DFT results

Within LDA, a (111) superlattice of perovskite SrZrO3 and BaZrO3 (1 and 1 cation planes in turn, stress-free, space group Pmn21, pseudocubic axes a ≤ b ≤ c) (remark: not checked against measurements; the cell is polar, so this may be a frozen ferroelectric's response) is found to have a point-charge polarization with formal ionic charges of 3.0 μC/cm2.

anatase TiO2 with 1 Al for Ti and 1 V for Ti in 16 formula units (lowest arrangement found, stress-free, space group Pm, the ideal anatase cell's axes a ≤ b) was studied in r2SCAN+rVV10 (remark: not checked against measurements; the cell is polar, so this may be a frozen ferroelectric's response; includes local shifts around the defects), where its point-charge polarization with formal ionic charges equals 3.2 μC/cm2.

(In, Ta) co-doped rutile TiO₂ with 1 In and 1 Ta on Ti sites in 16 formula units (lowest in energy of the arrangements tried, relaxed to σ_ij = 0, Cm space group, indexed on the ideal rutile cell with a ≤ b) was studied in r2SCAN+rVV10 (remark: not checked against measurements; the rutile cell can't hold a distortion that may lower it; functionals disagree on how polar it is; the cell is polar, so this may be a frozen ferroelectric's response; undoped rutile TiO2 comes out much too soft; includes local shifts around the defects), where its point-charge polarization with formal ionic charges equals 4.3 μC/cm2.